First-principles data

We ran r2SCAN meta-GGA on an O atom (bonded to 2 In, 1 Ga and 1 Zn; 3.96 Å from the defect) at interstitial H (charge +1; as a hydroxyl; nearest metals Zn at 2.3 Å, Ga at 2.4 Å, Zn at 2.4 Å, In at 2.6 Å and Zn at 2.7 Å) in amorphous InGaZnO4 quenched at 3 K/ps (remark: such values missed their lab check; a learned potential made the glass; the sign means little, as η is near 1) and found that its ¹⁷O quadrupole coupling C_Q (eQV_zz/h) is -3.38 MHz and its quadrupole asymmetry parameter η is 0.95.

We ran rev-vdW-DF2 on the reaction NH2NH* → NHNH* + H* on Mo(111) and found that its nitrogen-hydrogen distance in the activated complex (bond being broken) is 1.47 angstrom, its transition-state imaginary-mode wavenumber with immobile slab atoms, sign dropped is 1267 cm-1, its net Bader charge on the adsorbate in the activated complex is -0.89 e and its change in forward activation energy on including zero-point energy is -0.23 eV.

When the gas-phase dissociative electron attachment e⁻ + tBuNH2 → (CH3)2CNH2⁻ + CH3 (parent molecule: tert-butylamine) is calculated with ωB97M-V//ωB97X-D3(BJ) (remark: not checked against measurements), the thermodynamic threshold energy at 0 K is 3.76 eV.

When Ag2ScAl (Fm-3m) is calculated with r2SCAN + Boltzmann transport with electron-phonon scattering (remark: this method missed its lab check), the intrinsic (phonon-limited) resistivity ρ at 295 K is 17.3 micro-ohm cm and the phonon-limited electron mean free path at 295 K, calculated as ρλ divided by the phonon-limited resistivity is 8.18 nm.

We ran DD-r2SCAN on a Cu-for-Ga substitution in zinc blende GaP (lowest formation energy configuration for each q) (remark: not checked against measurements) and found that its relaxation volume ΔV_rel of the 0 charge state is -4.9 Å³, its (dE_f/dε_∥)_min over orientations, (001) biaxial strain, tension positive, q = 0 is -1 meV/%, its maximum dE_f/dε over defect orientations for biaxial tensile strain in the (001) plane, charge state 0 is 48 meV/%, its rate of change of the formation energy with uniaxial-stress tensile strain along [110], q = 0, lowest value over orientations is -35 meV/% and its rate of change of the formation energy with uniaxial-stress tensile strain along [110], q = 0, highest value over orientations is 34 meV/%.

We ran r2SCAN+rVV10 on the band of the antisymmetric deformation of CH3 bonded to Si (12 modes per cell) on amorphous SiO2 with 4.1 Si-CH3 per nm² (slab model with a cell area of 1.5 nm²) (remark: such values missed their lab check in r2SCAN+rVV10; one small patch, and a learned potential made the glass) and found that its intensity-weighted band center in the harmonic approximation is 1457 cm-1 and its harmonic wavenumber ν̃ of the deuterated analogue (D instead of H) is 1052 cm-1.

When the third transition state in the aqueous cleavage of the Si-H bond of Si(OSiH3)3-H (a cluster model of silicon's native oxide) by NH2O⁻ (3 further explicit waters, etchant at 1 mol/L, associative path; at this point: Si-H breaks and H transfer) is calculated with ωB97M-V/SMD//B3LYP-D4, the Si–H(leaving group) Wiberg bond index is 0.34, the intrinsic atomic orbital (IAO) charge on the Si center is 1.68 e and the leaving H atom charge (IAO) is -0.27 e.

When an extra K atom in amorphous Si3N4 (charge +1, mean over cells' lowest sites) is calculated with r2SCAN meta-GGA (remark: this method missed its lab check; a learned potential made the glass; the guest binds to a flaw of the glass in some cells), the nearest-neighbor distance of K is 2.56 angstrom.

We ran RPBE//rev-vdW-DF2 on the elementary step CH3OH* + Cl* → CH3O* + HCl* on W(110) (remark: not checked against measurements) and found that its ΔE_rxn (species adsorbed separately) is 0.96 eV.

We ran HSE06 hybrid DFT on a Zn-for-Si substitution in beta-Si3N4 (P6_3/m) (μ_tot(q = +1) = 1 μB, μ_tot(q = 0) = 2 μB) (remark: the spin is unsure; a lower electronic state was found; such energies were too low in their lab check) and found that its photon energy of vertical emission on electron capture at charge +1, if radiative is 1.74 eV and its vertical optical ionization energy, hole to the valence band, initial charge state +1 is 4.03 eV.

When gaseous GaCl(AsH3) (name: (arsine)chlorogallium) is calculated with ωB97X-D3(BJ), the Ga-Cl internuclear distance is 2.250 angstrom, the Ga-As internuclear distance is 3.159 angstrom and the bond angle ∠(As–Ga–Cl) is 75 °.

When the gas-phase ion-pair formation e⁻ + InHMe → InH⁺ + CH3⁻ + e⁻ is calculated with PBE0-D3(BJ)//ωB97X-D3(BJ) (remark: not checked against measurements), the thermodynamic threshold energy at 0 K is 9.15 eV.